Calculated properties

At the r²SCAN level, an O atom (bonded to 2 In and 1 Ga; 3.55 Å from the defect) at interstitial H (charge -1; as a hydroxyl; nearest metals Zn at 2.6 Å, In at 2.7 Å, In at 2.7 Å, Ga at 3.0 Å and Ga at 3.3 Å) in low-density non-crystalline InGaZnO4 (mass density 5.24 g/cm³) (remark: such values missed their lab check; a learned potential made the glass; metals trap two of the electrons, and in HSE06 such forms are almost never as stable as charge +1; includes a lasting rearrangement of the glass) shows a quadrupole coupling C_Q of ¹⁷O of 4.98 MHz and a field-gradient asymmetry η of 0.29.